IrPd7Pt4 (P-3m1) by r²SCAN -> ωp 6.01 eV, root mean square (RMS) electron velocity on the Fermi surface 3.69 ×10⁵ m/s, λ × ρ0 6.09 ×10⁻¹⁶ Ω m², minimum plasma frequency 4.21 eV, ωp,max 6.73 eV, product of resistivity and electron mean free path along the most favourable axis 4.92 ×10⁻¹⁶ Ω m²
ordered Hf0.875Zr0.125O2 (I-4m2) by r²SCAN -> me* (∥ ab) 1.1 m_0, me* along c 2.6 m_0
Ge4Hf2V3 (P21/c) by r²SCAN -> Bader volume averaged over Hf sites 14.3 Å3, Bader volume averaged over V sites 11.2 Å3, Bader volume averaged over Ge sites 19.4 Å3
Ca2Au2AsP (P-6m2) by r²SCAN -> absolute value of eQV_zz/h at the arsenic nucleus 96.7 MHz, frequency of the uppermost As NQR line 48.3 MHz, principal EFG component Vzz at the P site -7.15 ×10²¹ V/m², electric field gradient asymmetry η at the phosphorus nucleus 0.00
NaO8Pa2U (F222) by r²SCAN -> site-projected magnetic moment of U 0.88 μB
As2Ce3N2 (C2/m) by r²SCAN -> energy offset between the first and second valence bands 0.23 eV
Sn4Th5 (P63/mcm) by r²SCAN -> interband ε2 at 3 eV 14, interband ε2 at 5 eV 9.0
GeO5PaRb (C2/c) by r²SCAN -> average Rb Bader charge 0.86 e, average Pa Bader charge 3.04 e, average Ge Bader charge 2.46 e, average O Bader charge -1.27 e
CuLa3Ru (P-1) by r²SCAN -> per-atom electron population of the occupied Cu(3d) states 9.7, centre of gravity of the occupied Cu 3d states with respect to the Fermi energy -3.21 eV
C12H16O2 (P-1) by r2SCAN+rVV10 -> per-atom electron population of the occupied C(2p) states 2.8, carbon 2p band centre (filled states only, valence band top at zero) -4.57 eV, per-atom electron population of the occupied H(1s) states 0.7, hydrogen 1s band centre (filled states only, valence band top at zero) -4.93 eV, per-atom electron population of the occupied O(2p) states 4.6, oxygen 2p band centre (filled states only, valence band top at zero) -3.51 eV
Cl9Hg2MnRb3 (P-3m1) by r2SCAN+U+rVV10 shifted to the HSE06 gap -> calculated offset of the absorption onset above the band gap 1.40 eV, optical absorption edge at 10 μm⁻¹ (direct transitions only) 3.34 eV, linear absorption coefficient (direct transitions, 589 nm) 0.37 per μm, ideal solar conversion efficiency of a 0.5 micron thick PV cell without phonon-assisted absorption 6.7 %
BiInSn2Te5 (Cmc21) by r2SCAN with spin–orbit coupling -> spin splitting of the valence band 190 meV, valence-band spin-splitting coefficient α 0.86 eV Å, energy separation of the spin-split conduction bands 110 meV, spin-splitting parameter α of the conduction band 1.3 eV Å
CeI6Pd (P-31m) by r2SCAN+rVV10 -> conduction-band effective mass 49.00 m_0
Au2S (P4/nmm) by r2SCAN+rVV10 -> Bader volume averaged over Au sites 23.6 Å3, Bader volume averaged over S sites 20.1 Å3
BiPdSb (P4/nmm) by r2SCAN+rVV10 -> Fermi-level DOS projected onto Pd 4d orbitals (per eV per Pd atom) 0.17, Fermi-level DOS projected onto Bi 6s orbitals (per eV per Bi atom) 0.040, Fermi-level DOS projected onto Bi 6p orbitals (per eV per Bi atom) 0.29, Fermi-level DOS projected onto Sb 5s orbitals (per eV per Sb atom) 0.086, Fermi-level DOS projected onto Sb 5p orbitals (per eV per Sb atom) 0.24
Gd2InNi2 (Cmmm) by r²SCAN -> Bader volume averaged over Gd sites 18.5 Å3, Bader volume averaged over Ni sites 18.2 Å3, Bader volume averaged over In sites 30.2 Å3
BaPdS3Zr (P21/m) by r²SCAN -> absolute value of eQV_zz/h at the zirconium nucleus 26.7 MHz, frequency of the uppermost Zr NQR line 7.44 MHz
In3ScY5 (P-62m) by r²SCAN -> volume magnetization μ0M 0.13 T, spin polarization of the density of states at the Fermi level 63 %
BaC2CuO6 (P-1) by r²SCAN -> shear modulus G 17.8 GPa, Young's modulus E 46.6 GPa, transverse contraction ratio 0.31, ρ 4.04 g/cm3, bulk modulus 17.0 GPa, A^U 9.9
ScZrNi2Al4 (Amm2) by r²SCAN -> real dielectric function ε1(633 nm) 0.13, imaginary dielectric function ε2(633 nm) 21
C10H8MnN6O4S2 (P-1) by r2SCAN+rVV10 -> ratio of bulk modulus to shear modulus 2.67, longitudinal wave velocity 3.74 km/s, vt 1.87 km/s, Debye-averaged speed of sound 2.09 km/s, T_Debye 279 K, amorphous limit of the lattice thermal conductivity 0.83 W m⁻¹ K⁻¹
Ca3Ge2In3Ir (P-62m) by r²SCAN -> E_f -0.64 eV atom⁻¹
AgB2KPt6 (P6/mmm) by r²SCAN -> N(EF) with SOC 0.33 per eV per atom
Br8CaCs3K3 (R-3m) by HSE06 -> calculated energy gap 5.58 eV
FeIn2Zr6 (P-62m) by r²SCAN -> bulk modulus B0 98 GPa
SSbSn4Te2 (P2/m) by r2SCAN+rVV10 -> centre of gravity of the occupied S 3p states with respect to the Fermi energy -3.40 eV
CeP2Rh2 (P4/nmm) by r²SCAN -> Bader volume averaged over Ce sites 18.6 Å3, Bader volume averaged over Rh sites 16.5 Å3, Bader volume averaged over P sites 15.3 Å3
C15H10BrClO3S (P-1) by r2SCAN+rVV10 -> me* (20° from [110]) 5.3 m_0, me* (29° from [1−11]) 9.3 m_0, me* (11° from [001]) 11 m_0
BiMg6Pd2 (Immm) by r²SCAN -> ρλ along the worst axis 24.2 ×10⁻¹⁶ Ω m²
Br6CsHRu (P-1) by r2SCAN+rVV10 -> conduction-band effective mass 38.00 m_0
As3Sc8SiTe4 (R-3m) by r²SCAN -> E_f -1.41 eV atom⁻¹
Sm(NH2SO3)3·2H2O (P-1) by r2SCAN+rVV10 -> electron effective mass m* (in-plane) 0.88 m_0, n-type DOS effective mass 0.74 m_0, CB effective density of states at room temperature 1.6e+19 per cm³, energy separation between the two lowest conduction bands 0.12 eV, effective mass (holes) 19 m_0, intralayer hole effective mass 29 m_0